Computed values

Calculations on a Si atom (bonded to H and 3 Cl, and to O of the surface) of intact adsorbed SiHCl3 on amorphous Al2O3 surface with OH at an areal density of 7.2 nm⁻² (areal coverage of 0.90 per square nanometer) with PBEsol ΔSCF on r2SCAN+rVV10 geometries (remark: its lab check passed, but had no case like this; one small patch, and a learned potential made the glass; the surface is metastable, as it has a lower form; at best metastable, as a reacted form is lower; a bond of the surface opens) yield a BE(Si 2p3/2) relative to E_vac of the surface prior to adsorption (single-line experimental calibration) of 107.83 eV.

Calculations on the etch step (*O)Si(OH)3 + H3PO4(g) → *OH + Si(OH)3(OPO(OH)2)(g) (H3PO4 breaking the last Si-O back bond; once the site has reacted with 2 H2O) on amorphous SiO2 slab terminated with OH at an areal density of 4.1 nm⁻² (Si site, reactant r(Si-O) = 1.61, 1.61, 1.63, 1.65 Å, rupture of the 1.63 Å bond, A_cell = 1.45 nm²) with r2SCAN+rVV10 (remark: not checked against measurements; one patch of a glass that a learned potential made; one site of one small amorphous model; the surface is metastable, as it has a lower form) yield an adsorption energy of the pre-reaction complex (negative if exothermic) of -1.69 eV, a ΔE (separated reactants → separated products) of 0.38 eV, a final-state energy relative to the separated reactants (products still adsorbed) of -0.82 eV and an energy required to desorb the volatile reaction product of 1.20 eV.

With RPBE on r2SCAN+rVV10 geometries, we obtain for one Ir atom on free-standing monolayer h-BN with a four-atom hole (one N and its three neighbours) whose 6 rim atoms each carry one H (remark: not checked against measurements) a through-sheet diffusion barrier from where the atom lands of 0.89 eV.

Calculations on the reaction Rh(EtCp)(CO)2* → Rh(CO)2* + (EtCp)* on Rh(111) with optB88-vdW//rev-vdW-DF2 (remark: the same calculation in rev-vdW-DF2 missed its lab check; it probably has a faster way to split; DFT didn't follow the whole path) yield an energy barrier for the surface reaction from the adsorbed initial state of 0.37 eV and an apparent activation energy relative to the gas-phase reactant of -3.05 eV.

Calculations on interstitial O in a non-crystalline In-Ga-Zn mixed oxide (In:Ga:Zn = 3:1:1 by moles of metal) (at a site where it rests at charge 0 as a peroxide ion, with O bonded to In at 2.16 Å, In at 2.26 Å, In at 2.42 Å, and O bonded to In at 2.23 Å, In at 2.30 Å, In at 2.35 Å, Fermi level at the conduction band minimum, against ½O2) with HSE06 (relaxed in HSE06) (remark: a learned potential made the glass; not checked against measurements, and a related check on crystals missed; one site in one model) yield an E_form, charge state 0 of 0.68 eV, an E_form, charge state -1 of 0.66 eV and an E_form, charge state -2 of -0.19 eV.

With HSE06, we obtain for an O vacancy near the interface of monoclinic HfO2 with its (001) face on amorphous SiO2 (1.5 Å into the monoclinic HfO2 from interface 1, total charge 0, reaction: the O vacancy + H2 → 2 H on its cations) (remark: one path at one site in one model; the H2 is bound to the site; not checked against measurements) a transition-state energy relative to the isolated neutral site and gas-phase H2 of -0.07 eV and a final-state energy relative to the isolated neutral site and gas-phase H2 of -1.44 eV.

With ωB97X-D3(BJ), we obtain for gaseous Ir(acac) (name: (acetylacetonato)iridium) a ZPE correction of 3.106 eV.

With HSE06, we obtain for Mg on Ge's site in diamond-cubic Ge [Fd-3m] (in its lowest form at each charge) an Ω_rel for q = -1 with EF at the valence-band maximum of 11.4 Å^3, a trace of the relaxation volume tensor for q = -1, EF at the CBM of 3.3 Å^3, a biaxial strain coefficient of the formation energy ((001) plane, tensile strain positive) in charge state -1, Fermi energy at the valence-band maximum of -67 meV/%, a strain derivative of the defect formation energy for uniaxial stress along [110] (tensile strain positive), charge state -1, EF at the VBM, minimum over defect orientations of -55 meV/% and a maximum strain derivative of the defect formation energy over orientations, uniaxial tension along [110], charge state -1, Fermi level at the VBM of -10 meV/%.

With rev-vdW-DF2, we obtain for the reaction CHCCH* → CHCC* + H* on Mo(111) (remark: this method missed its lab check) an energy barrier for the surface reaction from the adsorbed initial state of 0.67 eV.

With PBE0-D3(BJ), we obtain for the gas-phase reaction SiH2Et2 → SiH2Et + Et a Si-C bond distance to the departing ligand in the reactant complex of 1.879 Å, a Wiberg-Mayer bond order to the leaving group (total) of 0.91, a relaxed stretching force constant of the bond being broken of 277 N/m, a q_Bader(LG), reactant (LG = leaving group) of -0.69 e and an electronic dissociation energy to unrelaxed fragments of 396 kJ mol⁻¹.

Calculations on the gas-phase dissociative electron attachment e⁻ + AsH2(SH) → AsH(SH)⁻ + H with PBE0-D3(BJ)//ωB97X-D3(BJ) (remark: not checked against measurements) yield a 0 K thermochemical limit for the reaction of 1.48 eV.

With rev-vdW-DF2, we obtain for the reaction Ir(C2H4)(acac)* → Ir(C2H4)* + acac* on Ir(211) (acac: acetylacetonate) (remark: this method missed its lab check) an energy barrier for the surface reaction from the adsorbed initial state of 0.40 eV.